| Formula | Space group | Case | Functional | Strain normal to the (0001) plane [%] |
|---|---|---|---|---|
| Mg2Cd3S3Se2 | R3m | -3% biaxial strain in the (0001) plane | HSE06 | 2.429 |
| Ni2Ga2Al | P-3m1 | -1% biaxial strain in the (0001) plane | r2SCAN | 0.407 |
| RbCaSbI6 | P312 | -0.75% biaxial strain in the (0001) plane | HSE06 | 1.270 |
| rhombohedral SnGe3 | R3m | biaxially strained by +1% in the (0001) plane | r2SCAN | -0.397 |
| trigonal Cd2MgS3 | P3m1 | biaxially strained by -2% in the (0001) plane | r2SCAN | 1.874 |
| rhombohedral GaS | R3m | biaxially strained by +1.5% in the (0001) plane | r2SCAN+D3(BJ) | -0.735 |
| rhombohedral ZnS | R3m | biaxially strained by +3% in the (0001) plane | HSE06 | -1.750 |
| hexagonal Mg3N2 | P63/mmc | biaxially strained by +1% in the (0001) plane | r2SCAN | -0.448 |
| trigonal HgB2C8N8 | P-3m1 | biaxially strained by +3% in the (0001) plane | HSE06+D3 | -1.565 |
| trigonal Al2CaC2 | P-3m1 | biaxially strained by -1.2% in the (0001) plane | r2SCAN | 0.442 |
| trigonal SnScIO6 | P312 | biaxially strained by +2.4% in the (0001) plane | r2SCAN | -2.647 |
| rhombohedral graphite (C) | R-3m | -3.6% biaxial strain in the (0001) plane | r2SCAN+rVV10 | -0.949 |
| rhombohedral RaLi4Sb2 | R-3m | biaxially strained by -1% in the (0001) plane | HSE06 | 0.249 |
| trigonal SnHfS4 | P3m1 | biaxially strained by -1.5% in the (0001) plane | r2SCAN+D3(BJ) | 0.818 |
| rhombohedral Ga4InP2As3 | R3m | biaxially strained by -1.2% in the (0001) plane | HSE06 | 0.556 |
| rhombohedral MoCu2Br6 | R-3 | biaxially strained by -2.4% in the (0001) plane | r2SCAN+D3(BJ) | 1.355 |
| GeSi3 | P3m1 | +1.2% biaxial strain in the (0001) plane | r2SCAN | -0.325 |
| trigonal PtHfSSe3 | P3m1 | biaxially strained by +1.5% in the (0001) plane | HSE06+D3 | -1.398 |
| rhombohedral GaIn4PAs4 | R3m | biaxially strained by +3% in the (0001) plane | r2SCAN | -1.587 |
| Ba3Zr2PbO9 | P-3m1 | -0.75% biaxial strain in the (0001) plane | r2SCAN | 0.566 |
| PtTe | R-3m | -0.8% biaxial strain in the (0001) plane | r2SCAN+D3(BJ) | 1.074 |
| wurtzite BP | - | biaxially strained by -1% in the (0001) plane | r2SCAN | 0.088 |
| rhombohedral Ga2Mg3O6 | R3m | biaxially strained by -2.4% in the (0001) plane | r2SCAN | 1.797 |
| trigonal Co9TiTa2 | P-3m1 | biaxially strained by -1.5% in the (0001) plane | r2SCAN | 0.777 |
| rhombohedral GeSc2Te4 | R-3m | biaxially strained by +0.5% in the (0001) plane | r2SCAN+rVV10 | -0.339 |
| trigonal Ta2SrBa3O9 | P-3m1 | biaxially strained by +1% in the (0001) plane | r2SCAN | -1.210 |
| trigonal InLuY2Mg2 | P-3m1 | biaxially strained by -1.5% in the (0001) plane | r2SCAN | 0.396 |
| rhombohedral NiPdO2 | R-3m | biaxially strained by -1% in the (0001) plane | r2SCAN | 0.538 |
| rhombohedral Al4InP5 | R3m | biaxially strained by +0.5% in the (0001) plane | r2SCAN | -0.256 |
| trigonal CdMgSSe | P3m1 | biaxially strained by -1.5% in the (0001) plane | r2SCAN | 1.307 |
| AlGaN2 | R3m | -0.8% biaxial strain in the (0001) plane | r2SCAN | 0.314 |
| rhombohedral B2NP | R3m | biaxially strained by -0.75% in the (0001) plane | r2SCAN | 0.175 |